First-principles data

Within r2SCAN+rVV10, Zr5Ge3(0001) on a SrMg2Sb2(0001) substrate (remark: this method failed a lab check: work of separation) is found to have an ideal work of separation (W_sep) of 2.39 J/m2.
Within HSE06+SOC, the Ga0.3125In0.6875As/Al0.1875In0.8125P interface, pseudomorphic on InP(110) is found to have a conduction-band edge of Al0.1875In0.8125P above that of Ga0.3125In0.6875As of 0.537 eV, a valence-band edge of Ga0.3125In0.6875As above that of Al0.1875In0.8125P of 0.577 eV, a calculated bandgap of Ga0.3125In0.6875As of 0.500 eV and a calculated bandgap of Al0.1875In0.8125P of 1.614 eV.
Within r2SCAN+rVV10 with HSE06 band edges, the Cu2CdGeSe4(103)/AlGa3N4(010) [wurtzite (11-20)] heterojunction is found to have a valence-band edge of Cu2CdGeSe4 above that of AlGa3N4 of 1.57 eV and a conduction-band edge of Cu2CdGeSe4 above that of AlGa3N4 of -1.34 eV.
arsenic impurity on the Si site at an abrupt Si(001)/SiO2 interface (1.69×10¹⁴ per cm²) was studied in r2SCAN (remark: energies inside the oxide are probably several eV too high; an idealized interface; this method failed its lab check), where its relative energy E_rel on an interior Si lattice site (main interface site taken as zero) equals 0.04 eV, its energy for Si-site substitution in the sixth atomic plane of Si with respect to the main interfacial site equals 0.10 eV, its E(Si site, 3rd atomic layer of Si) − E(main interface site) equals 0.22 eV, its ΔE (substituting for Si in Si atomic layer 2, relative to the main interface site) equals 0.00 eV, its energy difference ΔE for Si-site substitution in the first Si atomic layer, measured from the main interface site equals 3.21 eV and its energy change on moving the impurity from the main interface site to the Si site in the bulk of SiO2 equals 6.21 eV.
Pnma NiSi(001) on P2/c InNbO4(010) was studied in r2SCAN+rVV10 with HSE06 band edges (remark: this method failed a lab check: a barrier's change between two metals on one substrate), where its barrier height ΦBn equals 0.35 eV and its barrier height ΦBp equals 4.52 eV.
Pd(111) bonded to Mg-terminated cubic perovskite-structured KMgF3(001) was studied in r2SCAN+rVV10, where its vertical distance across the interface equals 2.62 Å.
the 4H-SiC–amorphous Nb0.6Zr0.4O1.67N0.42 interface was studied in dielectric-dependent PBE0 (remark: a learned potential made the glass), where its calculated energy gap of the insulator equals 3.825 eV.
Within r2SCAN, chlorine on an interstitial interface site of a NiGe(101) film on Ge(111) (1.79×10¹⁴ per cm²) (remark: another sort of site lies lower; the Fermi level reaches a band edge; a lone dopant may differ; an idealized interface; this method failed its lab check) is found to have a change in n-type Schottky barrier height (doped − undoped) of 0.11 eV.
Within r2SCAN with HSE06 band edges, YGa2 on 3C-SiC(100) (remark: this method failed its lab check) is found to have a barrier height ΦBn of 0.54 eV and a barrier height ΦBp of 1.68 eV.
a bilayer with MoSSe on top of PtSe2 was studied in r2SCAN+rVV10 with HSE06 band edges, where its conduction-band edge of MoSSe above that of PtSe2 equals 0.409 eV.
Within r2SCAN+rVV10 with HSE06 band edges, a Re(0001)/rhombohedral GeTe(11-20) stack (remark: this method failed a lab check: a barrier's change between two metals on one substrate) is found to have a barrier height ΦBn of 0.38 eV.
ScAlN2(010) [wurtzite (10-10)] on a RbGeI3(110) substrate was studied in r2SCAN+rVV10, where its ideal work of separation (W_sep) equals 1.28 J/m2, its d_min (film–substrate) equals 1.85 Å and its interface dipole equals -3.37 eV.
Within r2SCAN+rVV10, Nb3Au(100) on a FeNi3(100) substrate is found to have an ideal work of separation (W_sep) of 4.71 J/m2, a d_min (film–substrate) of 2.48 Å and a work function of Nb3Au minus that of FeNi3 of -0.10 eV.
Within r2SCAN+rVV10, tetragonal YSi2(101) on a triclinic HfZrO4(110) [baddeleyite (110)] substrate (remark: this method failed a lab check: work of separation) is found to have an ideal work of separation (W_sep) of 1.51 J/m2.
Within r2SCAN, HfAl3 on AlN(000-1) is found to have a γ_int of 1.75 J/m2.
Within r2SCAN with HSE06 band edges, NiSi2 on AlGaAs2(001) (remark: this method failed a lab check: a barrier's change between two contacts on one III–V crystal; this method failed a lab check: a barrier's change between two nitrides or other such compounds on Si or Ge) is found to have a barrier height ΦBn of 1.18 eV and a barrier height ΦBp of 0.56 eV.
a crystalline NbAlN2/amorphous HfO2 gate stack, with 7 interfacial O atoms per nm² was studied in r2SCAN with HSE06 band edges (remark: a learned potential made the glass; doubtful), where its barrier height ΦBp equals 3.411 eV.
P4/mmm TiAl(110) on I-4 ZnIn2Se4(100) was studied in r2SCAN+rVV10, where its d_min (film–substrate) equals 2.59 Å and its interface dipole equals -1.06 eV.
Pd2Si on Ge(111) was studied in r2SCAN with HSE06 band edges, where its barrier height ΦBn equals 0.67 eV and its barrier height ΦBp equals -0.01 eV.
MgTa2O6(100) on a HgCdTe2(001) [zincblende (100)] substrate was studied in r2SCAN+rVV10, where its ideal work of separation (W_sep) equals 0.42 J/m2, its d_min (film–substrate) equals 2.93 Å and its interface dipole equals 0.53 eV.
Within r2SCAN+rVV10, a Cr(110) contact to single-layer PtTe2 is found to have an unrelaxed interfacial cleavage energy of 2.012 J/m2, an out-of-plane spacing between the 2D layer and the electrode of 2.39 Å, a work function Φ of the contact of 5.055 eV and a ΔE_vac on adding the sheet of -0.356 eV.
Within r2SCAN+rVV10 with HSE06 band edges, P-31m Ta2N(10-10) on Cmc21 Ca3Ti2O7(110) (remark: this method failed a lab check: a barrier's change between two metals on one substrate) is found to have a barrier height ΦBn of 0.26 eV and a barrier height ΦBp of 3.78 eV.
Within r2SCAN+rVV10 with HSE06 band edges, the CdSnAs2(101)/CdSnP2(101) heterojunction, coincidence cell 3 (remark: not checked against measurements) is found to have a valence-band edge of CdSnAs2 above that of CdSnP2 of 0.46 eV and a conduction-band edge of CdSnAs2 above that of CdSnP2 of -0.55 eV.
YPd3 on AlGaN2(0001) was studied in r2SCAN, where its γ_int equals 1.44 J/m2.